Simulation summary

With PBEsol, we obtain for monoclinic Cd₃Al₂GaBi₃Te₃ (Cm) an energy of formation of -0.14 eV per atom. Calculations on Cd3ZnTe4 (Cm) with r²SCAN (remark: doubtful: it includes the strain energy of another functional's geometry) yield an energy of formation of -0.55 eV per atom. With r2SCAN+D3(BJ), we obtain for a nanosheet of monoclinic Hf₃S₃Se₂Te (Cm) (1-layer) an energy of formation of -1.54 eV per atom. Calculations on tetragonal K₂CdSnS₄ (I4̄2m) with HSE06 yield an energy of formation of -0.95 eV per atom. Calculations on Pd3Zn2O8 (C2/m) with r²SCAN (remark: doubtful) yield an energy of formation of -0.87 eV per atom. With r²SCAN, we obtain for orthorhombic YTiPd₆ (Pmm2) an energy of formation of -0.70 eV per atom. Calculations on monoclinic BaSr₃Cu₂O₆ (C2) with r²SCAN yield an energy of formation of -2.29 eV per atom. Calculations on tetragonal Ni₂InSn₃ (P4₂/mcm) with BEEF-vdW (remark: doubtful: it includes the strain energy of another functional's geometry) yield an energy of formation of -0.13 eV per atom. With HSE06, we obtain for tetragonal WPd₃Cu₂ (P4/mmm) (remark: doubtful: it includes the strain energy of another functional's geometry) an energy of formation of -0.11 eV per atom. Calculations on tetragonal Ti₂WP₂ (P4/mbm) with r²SCAN yield an energy of formation of -0.93 eV per atom. With r2SCAN+SOC, we obtain for tetragonal Cs₂TcFCl₅ (I4mm) an energy of formation of -1.72 eV per atom. With optB88-vdW, we obtain for monoclinic ZrTiB (Cm) (remark: doubtful: it includes the strain energy of another functional's geometry) an energy of formation of -0.43 eV per atom. With r²SCAN, we obtain for monoclinic Zr₆Cu₂PN (C2/m) an energy of formation of -0.80 eV per atom. With HSE06, we obtain for tetragonal Co₄ZnGa₃ (P4/mmm) (remark: doubtful: it includes the strain energy of another functional's geometry) an energy of formation of -0.01 eV per atom. Calculations on monoclinic Sc₄Rh₈Zn₂InGe (C2/m) with HSE06 yield an energy of formation of -1.09 eV per atom. With r²SCAN, we obtain for Y4Ge2N (I4/mmm) an energy of formation of -1.17 eV per atom. With PBEsol+D3, we obtain for Cu2SiSeTe2 (Cmc21) an energy of formation of -0.08 eV per atom. With rMS-RPBEl, we obtain for BiS2 (C2/m) (remark: doubtful: it includes the strain energy of another functional's geometry) an energy of formation of -0.13 eV per atom. Calculations on monoclinic Zr₃PdNi₃P₄ (Pm) with r²SCAN yield an energy of formation of -1.06 eV per atom. With PET-MAD-S 1.6 (machine-learned potential), we obtain for Fr2BiF6 (P-3m1) an energy of formation of -2.80 eV per atom. Calculations on orthorhombic CaLa₂Zn (Immm) with vdW-DF-cx (remark: doubtful: it includes the strain energy of another functional's geometry) yield an energy of formation of -0.09 eV per atom. Calculations on triclinic In₃GaS₆ (P1) with r²SCAN yield an energy of formation of -0.75 eV per atom. Calculations on tetragonal ZrIn₂Al (I4/mmm) with r2SCAN+D3(BJ) yield an energy of formation of -0.37 eV per atom. With MACE-MPA-0 (machine-learned potential), we obtain for Nb2Pt (I4/mcm) an energy of formation of -0.38 eV per atom.